When Ag1 Cd2 Ge2 Li3 Se6 Te2 (space group P1) is calculated with DFT (PBEsol), the calculated E_gap is 0.5 eV.
When a (110)-oriented film of Ba1 Ca1 Zn1 (~11 Å thick, outermost Ba replaced by Sr) is calculated with HISS, the calculated E_gap is 0.0 eV.
When Co9 Mo1 Ta2 (space group P-3m1) is calculated with r2SCAN+rVV10, the calculated E_gap is 0.0 eV.
When ZrTiNb2Mn8 (space group P3m1) is calculated with hybrid DFT (HSE06) (remark: doubtful: the cell isn't fully relaxed), the calculated E_gap is 0.0 eV.
We ran GW (G0W0@r2SCAN) on As2 Si1 Sr1 (space group I-42d) and found that its calculated E_gap is 1.4 eV.
We ran DFT (r2SCAN) on a (11-20)-oriented Mo3 Nb4 W2 surface (space group P-3m1) (thickness t = 4.5 Å) and found that its calculated E_gap is 0.0 eV.
When Hg2 Mg1 Se1 Te3 Zn1 (space group Pmm2) is calculated with GAM (remark: doubtful: the gap is so narrow that the bands may be crossed or inverted), the calculated E_gap is 0.1 eV.
When Al1 C1 Nb3 (space group Cmcm) is calculated with PBEsol+DMFT, the calculated E_gap is 0.0 eV.
When an ultrathin sheet of Bi1 Sb1 Se2 Te1 (space group P21/m) (1L nanosheet) is calculated with HSE06+D3, the calculated E_gap is 1.4 eV. Experiment gives bulk Bi1 Sb1 Se2 Te1 (phase not stated) a band gap of 0.3 eV (single crystal, approximate, bulk gap of topological insulator).
We ran hybrid DFT (HSE06) on a (110)-oriented Ag1 Cu4 surface (space group I4/mmm) (thickness t = 5.6 Å) and found that its calculated E_gap is 0.0 eV.
When a (100)-oriented As1 Pd1 Y1 surface (space group Pnma) (thickness t = 10.4 Å) is calculated with HISS+SOC, the calculated E_gap is 0.1 eV.
We ran DFT (PBEsol) on Ag1 Ba1 Ge2 Mg1 (space group I-4m2) and found that its calculated E_gap is 0.0 eV.